HSE06+D3(BJ) predicts that a lead-for-gallium substitution (PbGa) (site 1 of 3) in InGa3TeS3 (space group P3m1, no. 156) (1 in 12) has a computed largest energy gap near the Fermi level of 0.600 eV and a computed ε(lowest unoccupied) − ε(highest occupied) of 0.000 eV.

PBEsol gives Be2SnSiP4 (space group I-4, no. 82) a formation enthalpy of -0.30 eV atom⁻¹.